Calculated properties

Compound  Space group  Method  Result
AcCr(PO4)2  P-3, #147  r²SCAN+U  depth of the opposite-spin VBM below the overall VBM 0.92 eV; width of the fully spin-polarized energy window above the CBM 0.69 eV
CuI  P3m1, #156  r²SCAN + SOC  spin splitting of the valence band 0.00 meV; spin splitting of the conduction band 0.00 meV